DFT results

Compound & System & Functional & Remark & Core-level W 4f binding-energy shift (relative to the same atom without the defect) [eV] \\
\hline
a-HfO2-coated WSe2 monolayer & W atom (bonded to 5 Se at 2.50 to 2.52 Å; 2.6 Å from the defect's centre; 3.1 Å into the monolayer WSe2 from the other interface) at a Se vacancy (charge -1; spin moment 1 μB; 1.6 Å into the monolayer WSe2 from the interface) in a stack & r2SCAN ΔSCF on HSE06+D3(BJ) geometries & atoms' shifts narrowly missed their lab check; one small model of the interface; the mean of any spin-split line & -0.70 \\